Bi4NiCoO8 (Pba2); r2SCAN+U; D_calc 8.01 g/cm3; decomposition energy (negative if stable) 27 meV per atom